{"compound": "a-Co43Fe29Zr15Ta13", "method": "r2SCAN", "remark": "a learned potential made the glass", "mass density [g/cc]": 9.510, "average number of nearest neighbors per atom": 12.5, "avg. bond length [Å]": 2.700, "E_form [eV atom⁻¹]": 0.0183}
{"compound": "non-crystalline 40.5SnO2-36.8ZnO-14.1Al2O3-8.6Ga2O3 (mol%)", "method": "r2SCAN+rVV10", "remark": "a learned potential made the glass", "mass density [g/cc]": 5.354, "E-modulus [GPa]": 118, "mean coordination of the cations": 4.88, "avg. bond length [Å]": 1.968, "E_form [eV atom⁻¹]": -2.07}
{"compound": "non-crystalline Ge11In7Se82", "method": "r2SCAN+rVV10", "remark": "a learned potential made the glass", "mass density [g/cc]": 4.476, "E-modulus [GPa]": 15.9, "average number of nearest neighbors per atom": 2.45, "avg. bond length [Å]": 2.436, "E_form [eV atom⁻¹]": -0.112}
{"compound": "non-crystalline Si0.72B0.2Al0.08O0.817N0.696", "method": "r2SCAN+rVV10", "remark": "a learned potential made the glass", "mass density [g/cc]": 2.588, "E-modulus [GPa]": 133, "mean coordination of the cations": 3.78, "avg. bond length [Å]": 1.655, "E_form [eV atom⁻¹]": -1.95}
{"compound": "non-crystalline 62.4ZnO-23.7GeO2-7.5In2O3-6.5SnO2 (mol%)", "method": "r2SCAN+rVV10", "remark": "a learned potential made the glass", "mass density [g/cc]": 5.550, "E-modulus [GPa]": 92.7, "mean coordination of the cations": 4.60, "avg. bond length [Å]": 1.985, "E_form [eV atom⁻¹]": -1.67}
{"compound": "non-crystalline 63.7HfO2-27.4Y2O3-8.9SiO2 (mol%)", "method": "r2SCAN+rVV10", "remark": "a learned potential made the glass", "mass density [g/cc]": 6.961, "E-modulus [GPa]": 114, "mean coordination of the cations": 6.06, "avg. bond length [Å]": 2.162, "E_form [eV atom⁻¹]": -3.73}
{"compound": "amorphous Co40Fe29B21Nb10", "method": "r2SCAN", "remark": "a learned potential made the glass", "mass density [g/cc]": 7.963, "average number of nearest neighbors per atom": 12.1, "avg. bond length [Å]": 2.477, "E_form [eV atom⁻¹]": -0.0235}
{"compound": "amorphous Co57B29Si14", "method": "r2SCAN", "remark": "a learned potential made the glass", "mass density [g/cc]": 7.315, "average number of nearest neighbors per atom": 11.4, "avg. bond length [Å]": 2.337, "E_form [eV atom⁻¹]": -0.105}